Calculated properties

[transition-state theory on r2SCAN+rVV10 (no better than guessing on published processes)] bare Cu(111) vs. a-SiO2 (4.1 OH/nm²), initial uptake of MoCl5 after the inhibitor bis(dimethylamino)dimethylsilane (100 Pa; a full layer wherever it stays), p_precursor = 10 Pa (remark: this method missed its lab check on sticking probabilities; first steps on ideal surfaces, not a film's selectivity; one patch of a glass that a learned potential made; the slab has a lower form; this approach missed its lab check on selectivity): log10 of the ratio of the uptake rate on Cu(111) to that on SiO2 at 250 °C = 6.8